First-principles data

Task: estimate the DFT (r2SCAN) result for α-copper pyroarsenate.
Answer: incompressibility 77 GPa